{"formula": "USSe", "sg": "Pnma", "case": "+1.5% uniaxial strain along [100], other dimensions held", "xc": "DFT (PBEsol)", "mean density of states in a window of roughly ±0.4 eV centred on E_F [states/eV per atom]": 1.948, "near-E_F spin polarization [%]": 92.83, "maximum spin magnetic moment on a single atom [Bohr magnetons]": 1.811, "E_strain [meV/atom]": 2.345, "uniaxial stress (tension positive) [GPa]": 2.141}
{"formula": "Ag4 Bi3 Cd4 Sb1", "sg": "I4mm", "xc": "HISS", "mean density of states in a window of roughly ±0.4 eV centred on E_F [states/eV per atom]": 0.267}
{"formula": "Al3 Mn1", "sg": "P42/mnm", "case": "-0.8% biaxial strain in the (001) plane", "xc": "MN15-L", "mean density of states in a window of roughly ±0.4 eV centred on E_F [states/eV per atom]": 0.485, "near-E_F spin polarization [%]": -13.46, "maximum spin magnetic moment on a single atom [Bohr magnetons]": 1.717}
{"formula": "Cu3 Ga1 Pd4", "sg": "Fmmm", "xc": "DFT-LDA", "mean density of states in a window of roughly ±0.4 eV centred on E_F [states/eV per atom]": 0.257}
{"formula": "Mo3InO9", "sg": "P6mm", "case": "+1.2% uniaxial strain along [0001]", "xc": "DFT (r2SCAN)", "mean density of states in a window of roughly ±0.4 eV centred on E_F [states/eV per atom]": 0.201, "near-E_F spin polarization [%]": 69.32, "maximum spin magnetic moment on a single atom [Bohr magnetons]": 0.325, "E_strain [meV/atom]": 0.331, "uniaxial stress (tension positive) [GPa]": 0.866}
{"formula": "Ni4 Pt1 Ru1 Si6", "sg": "Pmm2", "xc": "hybrid DFT (HSE06)", "mean density of states in a window of roughly ±0.4 eV centred on E_F [states/eV per atom]": 0.160}
{"formula": "Co4 Nb8 Sb3 Sn1", "sg": "Cm", "xc": "BEEF-vdW", "mean density of states in a window of roughly ±0.4 eV centred on E_F [states/eV per atom]": 0.839}
{"formula": "Ag6 Al2 Ir1 Ni3", "sg": "P3m1", "xc": "hybrid DFT (HSE06)", "mean density of states in a window of roughly ±0.4 eV centred on E_F [states/eV per atom]": 0.346}
{"formula": "Cr2ZrS4", "sg": "C2/m", "case": "spins ferromagnetic", "xc": "vdW-DF2", "mean density of states in a window of roughly ±0.4 eV centred on E_F [states/eV per atom]": 0.590, "near-E_F spin polarization [%]": 11.19, "maximum spin magnetic moment on a single atom [Bohr magnetons]": 2.881}
{"formula": "Se1 Ta3 Te7 W1", "sg": "R3m", "xc": "r²SCAN+rVV10", "mean density of states in a window of roughly ±0.4 eV centred on E_F [states/eV per atom]": 0.527}
{"formula": "Ba1 Fe1 La1 O6 Ru1", "sg": "P-421m", "xc": "DFT (PBEsol)", "mean density of states in a window of roughly ±0.4 eV centred on E_F [states/eV per atom]": 0.444, "near-E_F spin polarization [%]": -40.64, "maximum spin magnetic moment on a single atom [Bohr magnetons]": 3.098, "relative energy vs. I-4 ordering [meV/atom]": -19.60}
{"formula": "Ca2FeO3Br", "sg": "P4/nmm", "xc": "rVV10", "remark": "not the ground state", "mean density of states in a window of roughly ±0.4 eV centred on E_F [states/eV per atom]": 0.407, "near-E_F spin polarization [%]": -71.92, "maximum spin magnetic moment on a single atom [Bohr magnetons]": 3.301}